First-principles data

HSE03 gives the (11-20) face of Ir3Pt [R-3m] (6.8 Å film) an E_vac − E_F of 5.0 eV.
mTASK gives the (110) face of TiRuRhZn [F-43m] (10.6 Å film) an E_vac − E_F of 4.0 eV.
N12 predicts that the (100) face of Pd2Au3In8 [Cmmm] (9.2 Å film) has an E_vac − E_F of 3.8 eV.
PBEsol predicts that the (101) face of AuCu4 [I4/mmm] (10.7 Å film) has an E_vac − E_F of 4.7 eV.
LDA predicts that the (110) face of Pd8AgGa2 [C2/m] (11.4 Å film) has an E_vac − E_F of 4.9 eV.
rVV10 gives a sheet of Hf2VTe6 [C2/m] (2 layers) an E_vac − E_F of 5.1 eV.
r2SCAN+D3(BJ) gives a sheet of Nb3VTe8 [R-3m] (1 layer) (remark: not the ground state; doubtful) an E_vac − E_F of 4.8 eV.
HISS gives the (100) face of TaAlB [Cmcm] (6.6 Å film) an E_vac − E_F of 4.6 eV.
PBEsol gives the (10-10) face of Sc3PdAl3Si2 [P-62m] (22.8 Å film) an E_vac − E_F of 3.4 eV.
PBEsol predicts that the (10-10) surface of Co2AuCuSn4 [P-3m1] (10.5 Å film) has an E_vac − E_F of 4.3 eV.
r2SCAN predicts that the (100) face of Ti2Pd2In [P4/mbm] (11.0 Å film) has an E_vac − E_F of 3.9 eV.
r2SCAN predicts that a (001) film of V2W5 (about 14 Å thick ({310} on the underlying cubic axes), with Cr for the outermost W) (remark: doubtful) has an E_vac − E_F of 3.9 eV.